DFT results

r2SCAN+U gives rhombohedral Mn2NiF6 in R3 a crystal density of 3.87 g/cm3 and a ΔE vs. competing phases of 60 meV per atom. r2SCAN, from the Fermi surface gives tetragonal SnIn3Cu2 in P-4m2 a mean intraband plasma frequency of 7.14 eV. DFT (r2SCAN) predicts that tetragonal IrCo4Fe in P4/mmm has a net magnetization of 1.9 μB per atom. Boltzmann equation in r2SCAN+U gives NaCuO2 in Cmcm (temperature: 300) an average lattice thermal conductivity at 300 K from the Boltzmann transport equation with r2SCAN+U of 8.19 W/m·K, a lowest directional κ_L at 300 K (r²SCAN+U) of 3.64 W/m·K, a maximum-to-minimum directional phonon thermal conductivity ratio at 300 K from r²SCAN+U of 4.5, a mean fractional phonon linewidth ⟨Γ/ω⟩ at T = 300 K from r²SCAN+U of 2.7 % and a proportion of κ_lat due to intermode phonon tunnelling at 300 K (Boltzmann transport, r²SCAN+U) of 5.18 %.